| compound | symmetry | theory | nearest-neighbour B–B distance [angstrom] | nearest-neighbour Ni–B distance [angstrom] | nearest-neighbour Fe–B distance [angstrom] |
|---|---|---|---|---|---|
| NiFe₂B₂ | No. 65 | r2SCAN | 1.78 | 2.04 | 2.15 |